[DFT-r2SCAN] InGaSTe2 (Cc): average high-frequency dielectric constant = 7.251, n∞ (orientational average) = 2.693
[rVV10] GeO2 (P-3m1): theoretical VBM–CBM gap = 2.40 eV [experiment: GeO2 (amorphous): optical gap 5.63 eV]
[DFT-PBEsol] K4SiGeP4 (#23), uniaxial strain ∥ [001]: +2%: theoretical Eg^dir = 1.408 eV
[DFT-r2SCAN] W2Al (#139), keeping the V2Al lattice (remark: without LO-TO splitting): highest-frequency Γ mode without LO–TO splitting = 390 1/cm
[DFT-HSE06] Hf3TiZn4 (#229) (remark: doubtful: the cell and its end members may not have kept one structure): formation energy referenced to the P4/mmm phases of TiZn and HfZn = 32.62 meV/atom
[PET-OMat-S (machine-learned potential)] Zn2SeTe (I-42d): volume = 26.5 Å³ per atom
[DFT-r2SCAN] La2PdIrGa4 (#38): theoretical density = 8.626 g cm⁻³, average nearest-neighbor distance = 2.710 angstrom, lattice parameter a = 6.950 angstrom, length of lattice vector b = 4.264 angstrom, cell length c = 11.11 angstrom, average Ga-site bond length (12 nearest neighbors) = 3.080 angstrom
[G0W0+BSE] CsRbHOCl (#1), biaxial ε∥ = -0.75%, (001) plane: EB of the lowest-lying direct exciton = 1.045 eV, excitation energy of the lowest-lying bright excitonic state = 5.049 eV, refractive index at 589 nm including excitonic effects = 1.627
[r2SCAN+D3(BJ)] GeS2 (P63/mmc) (remark: doubtful): cell length c = 11.28 angstrom
[DFT-PBEsol] BaCu2HfS4 (#23), +2.4% axial strain along [100] at fixed cross-section: energy difference ΔE with respect to the unstrained lattice = 3.425 meV/atom, uniaxial normal stress (compression negative) = 1.985 GPa
[DFT-r2SCAN] In2O3 (diindium trioxide) (#62): max. Γ phonon freq. (computed cell) = 620.4 1/cm
[DFT-PBEsol] Cd2Sc2O5 (R3m): ΔEf = -2.37 eV/atom